Task: estimate the r2SCAN result for TaRuCoPt [Pmmm].
Answer: DOS within ~0.4 eV of E_F 0.644 states/eV per atom

Q: What does SCAN+rVV10 give for a (100)-oriented Sn2HgBi2 surface [P-1] (thickness t = 13.2 Å)?
A: The calculated energy band gap is 0.00 eV.

Q: What does HSE06 give for an Au substitutional on Pt (AuPt) in L12 Pt3Al (substituted fraction x = 1/24)?
A: The ΔE_sub is 0.76 eV.

Q: What does r2SCAN give for Mo3Al8 [C2/m]?
A: The formation enthalpy is -0.38 eV atom⁻¹.